Calculated properties

SnSiS₄ (P3m1, trigonal)
functional: PBE+D3(BJ)
volume: 20.1 Å³/atom